DFT results

According to r2SCAN+rVV10, an O atom (in F4HOW; bonded to H and W; donating an H bond to O) of the adsorbed product of the step O-WF5* + H2O → O-WF4(OH)* + HF (earlier: WF6 binds at O-H and loses F as HF) on α-cristobalite SiO2(101) with 4.9 Q³ silanols/nm² (adsorption density 0.61 nm⁻²) (remark: the product may have lower forms) has a bond length O-H of 0.99 Å, a bond length O-W of 1.81 Å, a hydrogen-bond length from H to its acceptor (donated to O) of 1.74 Å and a height above the adsorbate-free surface's top heavy atom of 1.4 Å.